Calculated properties

crystal	symmetry	case	theory	calculated band-gap energy [eV]
CaAuSb	-	(10$\bar{1}$0) slab, thickness ≈ 8 Å, Hg substituted for the outermost Au	DFT-HSE06	0.00
AuBi	Fm$\bar{3}$m, #225	-	DFT-HSE06	0.00